Formula	Symmetry	System	Functional	Remark	Result	experimental value
Bi2MnS4	I4_1/amd, #141	Bi-site Ge, 1 out of 8	GGA-PBEsol	doubtful	net spin moment of the cell 0.001 μB; largest spin moment on one atom 3.898 μB	-
Li4SrAs2	R-3m	(11-20) surface, 4.4 Å film	r²SCAN	-	electron affinity 2.09 eV	-
Au2GaMn (110) surface	Fm-3m, #225	slab thickness = 4.5 Å	optPBE-vdW	-	work function 4.76 eV	-
3C-SiC	F-43m	-	HSE	-	computed widest gap near the Fermi level 2.223 eV; computed gap between filled and empty levels 2.223 eV	band gap 2.4 eV (beta)